DFT results

| compound | space group | case | theory | remark | result |
|---|---|---|---|---|---|
| Ru(0001), with a full layer of H in fcc hollows | - | C atom (in C4H9O; bonded to 2 H and 2 C; one of 2 alike) of reacted butanal (turned into C4H9O (with H from the slab, on Ru)), coverage 0.99 per nm² | r²SCAN ΔSCF on r²SCAN+rVV10 geometries | not checked against measurements; other products may be lower | initial-state part of the C 1s shift (relative to C bonded to 2 H and 2 C in gaseous butanal, a mean over 2 such atoms, after adding the adsorbate-free surface's work function) 0.25 eV |
| single Hf adatom at a triangular-microfacet step edge (B step) on the (111) face of Rh | - | - | transition-state theory on PBEsol | the same calculation in r2SCAN+rVV10 missed its lab check on barriers | downhill hop rate across the step edge, per path, 25 °C 5e-07 s⁻¹; downhill hop rate across the step edge, per path, 100 °C 0.0026 s⁻¹; downhill hop rate across the step edge, per path, 250 °C 47 s⁻¹; downhill hop rate across the step edge, per path, 400 °C 11000 s⁻¹ |
| bilayer of PtSSe (Se-Pt-S from the bottom) on GaS sliding from AbbA BaC to AbbA CbA stacking | - | registry given bottom first, anions in caps, strained to a shared lattice constant a | HSE06-D3(BJ) on r²SCAN+rVV10 geometries | not checked against measurements | change in the electrostatic potential rise from the vacuum below to the vacuum above -54.2 mV; switchable out-of-plane polarization P_2D (half the absolute change in dipole per area) 0.240 pC/m |
| initially bare ZrN(100), after adsorbing 1.2 Cl per nm² | - | reaction Cl(g) → Cl(surface), 0.84 nm² cell | rev-vdW-DF2//r²SCAN+rVV10 | not checked against measurements | avg. reaction energy, zero to current coverage -4.57 eV |
| initially bare cubic TaN(100), then modified (N replaced by 3 F: 2.6 per nm²) | - | recoil ejection of F from the surface, topmost F, bonded to 1 surface Ta atom, initial velocity along the outward normal, 0.77 nm² supercell, T = 0 K | r²SCAN molecular dynamics | not checked against measurements; the fragment may still share charge with the slab where its flight was stopped; r2SCAN probably overstates the slab's magnetism | minimum recoil energy for ejection 6.28 eV; minimum recoil energy for ejection over the removal energy at frozen geometry 1.03 |
| α-Al2O3 | R-3c, #167 | Cu_i-N_O complex, charge +2, spin 1, about C1 symmetry, nucleus: O with 4 Al at 1.90 to 2.08 Å and 1 Cu at 2.01 Å, 2.01 Å from the atom with the most spin | DFT-HSE06 | - | isotropic ¹⁷O hyperfine constant A_iso -7.97 MHz; uniaxial hyperfine constant b of the oxygen-17 nucleus (A∥ = a + 2b) -4.87 MHz; ¹⁷O nuclear quadrupole coupling e²Qq/h 2.10 MHz; quadrupole asymmetry parameter 0.34; site spin magnetisation (Voronoi-cell integration) 0.044 electrons; spin-up minus spin-down s occupation in the atom's PAW sphere 0.002 electrons |
| bare Si(100), with buckled dimers (p(2×2)) | - | C atom (bonded to 2 H, N and C; C-N 1.46 Å, C-C 1.53 Å; one of 2 alike) of intact adsorbed Zr(NEtMe)4, coverage 0.42 per nm² | r²SCAN on r²SCAN+rVV10 geometries | partly dissociated, with a bond stretched by over 18% | ground-state QTAIM charge of C 0.35 e; final-state Bader charge of C, including the core-hole charge -0.75 e; gain in QTAIM electron population of the adsorbate due to the core hole (exaggerates the charge transfer) 0.25; CLS_max − CLS_min for C 1s over like atoms (initial state) 0.15 eV |
| sliding vdW homobilayer of GaSe (0° twist, initial stacking AbbA BccB, final stacking AbbA CaaC) | - | anion sites in capitals, lowest plane first, at a biaxial strain of -2% | rev-vdW-DF2 | not checked against measurements; sensitive to the choice of valence shells | interlayer cohesive energy 15.76 meV Å⁻²; E_barrier for interlayer sliding 12.82 meV per unit cell; interlayer sliding barrier per unit area 1.077 meV Å⁻²; τ_max for interlayer sliding 254 MPa |